Calculated properties

amorphous InGaZnO4 with an areal OH density of 6.9 groups/nm², reaction O-H* + In(acac)3 → O-In(acac)2* + Hacac (first ligand exchange), 1.16 nm² surface cell | ωB97M-V//r2SCAN+rVV10 (remark: not checked against measurements; one patch of a glass that a learned potential made) | E_ads before reaction (negative = bound) -2.00 eV | reaction energy from separated reactants to separated products -1.13 eV | E(adsorbed products) − E(separated reactants), before desorption -1.45 eV | E_des (product) 0.33 eV
the gas-phase ion-pair formation e⁻ + Si(CH2SiMe3)(OMe)3 → Si(OMe)3⁻ + CH2SiMe3⁺ (rearranged) + e⁻ | ωB97M-V//ωB97X-D3(BJ) (remark: not checked against measurements) | thermochemical threshold at 0 K 9.12 eV
gas-phase reaction Al(EtCp)(CH3)2 → Al(CH3)2 + EtCp | a collision-limit estimate on CCSD(T)//PBE0-D3(BJ) with Lindemann falloff (remark: not checked against measurements) | log10 of the upper limit to the rate constant in s⁻¹ at 300 °C in 100 Pa of N2 -10.2
CH3NCH2 adsorbed on Al/Co-terminated CoAl(110) | rev-vdW-DF2 | minimum bond length from adsorbed-species carbon to surface cobalt 2.02 Å | minimum bond length from adsorbed-species carbon to surface aluminum 2.47 Å | minimum bond length from adsorbed-species hydrogen to surface cobalt 1.62 Å | minimum bond length from adsorbed-species nitrogen to surface aluminum 1.97 Å | minimum bond length from adsorbed-species nitrogen to surface cobalt 1.99 Å | longest C-H bond length in the adsorbate 1.24 Å
N(CH3)3 overlayer on Cu(111), surface cell area 0.9 nm² | r2SCAN+rVV10//rev-vdW-DF2 | mean adsorption energy per adsorbate at 1.1 per nm² (negative values mean binding) -1.06 eV | mean adsorption energy per adsorbate at 2.2 per nm² (negative values mean binding) -0.88 eV
dissociation of InCl2(OCH2CF3)⁻ into InCl(OCH2CF3) and Cl⁻ in the gas phase | ωB97M-V//ωB97X-D3(BJ) (remark: not checked against measurements) | D(0 K) 2.56 eV
In-Ga-Zn oxide (amorphous, 5:1:6 metal atomic ratio), Ga atom (neighbours O at 1.82, 1.84 and 1.95 Å; nearest metal Zn at 2.69 Å; 2.47 Å from the defect) with the most spin in its sphere at an O vacancy holding one H (charge 0; as H on metal; the missing O was bonded to 3 In and 1 Ga; nearest metals In at 2.2 Å, Ga at 2.5 Å, In at 2.7 Å, In at 2.9 Å and Zn at 3.4 Å) | HSE06 on r2SCAN geometries (remark: not checked against measurements; a learned potential made the glass; it may ionize in a larger cell; this method's Ga and In couplings were 30 to 70% too small in two measured radicals; the isotropic part lacks core polarization; this form is never the stable one in HSE06) | ⁶⁹Ga isotropic hyperfine coupling constant 1306 MHz | ⁶⁹Ga principal HFCC (smallest in magnitude) 1244 MHz | ⁶⁹Ga HFC tensor principal value of intermediate magnitude 1250 MHz | gallium-69 principal hyperfine parameter A of largest magnitude 1423 MHz
α-cristobalite SiO2(101) with 4.9 Si-CH3 per nm², C atom (in C2H6N; bonded to 3 H and N; 0.2 Å above the adsorbate-free surface's top heavy atom; one of 2 alike) of reacted Sn(NMe2)4 (split into C7H21N3Sn (with CH3 from the slab, with no bond to the surface) and C2H6N (on Si)), coverage 0.61 per nm² | r2SCAN ΔSCF on r2SCAN+rVV10 geometries (remark: its lab check passed, but had no case like this; other products may be lower) | binding energy Eb of the carbon 1s level with respect to the vacuum level of the surface without adsorbates (calibrated to one measured line) 290.05 eV
adsorbate-free GaAs(110), neutral Zn atom on Ga's site, 1.35 nm² surface cell | RPBE//r2SCAN+rVV10 (remark: r2SCAN+rVV10 missed its lab check) | E_seg (layer 6 → top layer), negative if favorable 0.04 eV | subsurface segregation energy from layer 6 to layer 2, negative if favored 0.01 eV | 6th-to-3rd-layer segregation energy, negative when segregation is favoured 0.03 eV | segregation energy to the 4th atomic layer from the 6th (negative = energetically favored) 0.00 eV
SiCl2I adsorbed on Si-terminated MnP-type RhSi(011) (axes b < a < c) | rev-vdW-DF2 (remark: this method missed its lab check) | formation energy ΔEf with respect to gaseous HCl, SiH4, HI and H2 -3.79 eV
bare W(110), reaction [C2H5O]* + HfCp2Me2 → Me* + [C2H5O]Hf(C5H5)2Me (HfCp2Me2 = bis(cyclopentadienyl)dimethylhafnium) at a full inhibitor layer of ethanol (bound by EtOH → C2H5O* + ½ H2; 6.7 per nm²), less one molecule per cell,, 1.48 nm² cell | r2SCAN+rVV10 (remark: an inhibitor lifts off the surface, over an unknown barrier; includes a rearrangement of the surface; the reference layer relaxed to a lower form) | Bader charge of the reacting W atom at the transition state 0.03 e | Bader charge of the reacting O atom at the transition state -1.25 e | Bader charge of the reacting Hf atom at the transition state 2.28 e | Bader charge of the reacting C atom at the transition state -0.38 e
tetragonal (P42/nmc) ZrO2 with Co on 3.12% of the cation sites and compensating vacancies on 1.56% of the O sites, stress-free, one quasi-random Zr31CoO63 cell | r2SCAN+rVV10 (remark: not checked against measurements) | Hill average of the bulk modulus, KH 183 GPa | GH 67 GPa